Computed values

crystal; space group; system; functional; result
AlCuBr4; Pnma; -; r2SCAN+rVV10; formation energy per atom -0.95 eV per atom
Mo3Cu2O12; R-3c; transition: Curie; HSE06 fit to orders; "mean-field estimate of the Curie point from Jij fitted to HSE06 spin-configuration energies 45 K; Curie-Weiss temperature from HSE06 energy mapping 45 K; width of the magnon spectrum from mapping HSE06 energies of magnetic orders onto a spin model 27 meV; Dsw (HSE06 energy mapping) 45 meV Å²"